Simulation summary

crystal & case & functional & remark & result \\
\hline
diamond cubic silicon & substitutional Au dopant adjacent to a substitutional S dopant, charge +1, spin 1, about C3v symmetry, nucleus: Si with 4 Si at 2.35 to 2.36 Å, 7.7 Å from the atom with the most spin, mean of 6 alike & HSE06 & the ground state is unsure; the isotropic part lacks core polarization & isotropic ²⁹Si hyperfine coupling a -3.51 MHz; axial ²⁹Si hyperfine coupling b (A∥ = a + 2b) -1.04 MHz \\
amorphous In-Ga-Zn oxide (In:Ga:Zn = 3:2:1) & Ga atom (neighbours O at 1.90, 1.94, 1.96 and 1.97 Å; nearest metal In at 2.94 Å; 1.96 Å from the defect) at an O vacancy with one H 2.8 Å away (charge 0; as H on metal; the missing O was bonded to 1 In, 1 Ga and 2 Zn; the metals nearest to the vacant site are Ga at 2.0 Å, In at 2.0 Å, Zn at 2.2 Å, Zn at 2.5 Å and In at 3.6 Å) & LAK on r2SCAN geometries & a learned potential made the glass; it may ionize in a larger cell; this form is never the stable one in HSE06 & net s spin on the atom (in its PAW sphere) 0.039 electrons; net p spin on the atom (in its PAW sphere) 0.039 electrons; net d spin on the atom (in its PAW sphere) 0.012 electrons \\